DFT results

amorphous Ta2O5 (4.7 OH per nm²) with Ru(tmm)(CO)3 chemisorbed as O-Ru(CO)3(tmm·H)* via H transfer from O-H* to the tmm ligand, reaction Ru(CO)3(tmm·H)* + H2 → RuH(CO)3* + tmm·H2, lateral cell area 1.27 nm², under 10 Pa of gas; transition-state theory on rev-vdW-DF2//r2SCAN+rVV10 (remark: not checked against measurements; one patch of a glass that a learned potential made; the slab has a lower form; with estimated vibrations); lg(k/s⁻¹) for the reaction starting from the adsorbed state, 250 °C -2.3
an isolated pair of neutral Mg and La atoms, lowest electronic state found, relative to the separate atoms; scalar-relativistic r2SCAN (remark: not checked against measurements; r2SCAN's free La atom has a configuration that isn't the lowest in CCSD(T)); interatomic potential at 1.5 Å 23.05 eV; interatomic potential at 1.6 Å 16.34 eV; interatomic potential at 1.8 Å 8.285 eV; interatomic potential at 2 Å 4.279 eV; interatomic potential at 2.2 Å 2.107 eV; interatomic potential at 2.4 Å 0.789 eV
amorphous In-Ga-Zn oxide (In:Ga:Zn = 2:2:1), O atom (bonded to 3 In and 1 Zn; 3.79 Å from the defect) at interstitial H (charge -1; as a hydroxyl; nearest metals In at 2.6 Å, Ga at 2.7 Å, In at 2.8 Å, In at 2.9 Å and In at 2.9 Å); r2SCAN (remark: such values missed their lab check; a learned potential made the glass; the structure isn't a minimum in HSE06; metals trap two of the electrons, and in HSE06 such forms are almost never as stable as charge +1; includes a lasting rearrangement of the glass); C_Q(¹⁷O) 2.22 MHz; asymmetry parameter η of the electric field gradient tensor 0.33
4H-SiC, palladium substitutional on silicon (Pd(Si)), h configuration on the Si sublattice, M(q = -1) = 3 μ_B, M(q = -2) = 2 μ_B; r2SCAN (remark: such energies were too low in their lab check); E_em for electron capture at q = -1 (vertical, if radiative) 0.14 eV; vertical defect-to-conduction-band transition energy, initial charge -2 0.62 eV; E_em for hole capture at q = -2 (vertical, if radiative) 1.98 eV; vertical photoionization energy for hole emission from charge state -1 2.46 eV